We ran DFT-HSE06 on ferroelectric LiTaO$_3$ and found that its calculated band-gap energy is 5.4 eV. Measurements on it find a band gap of 4.7 eV.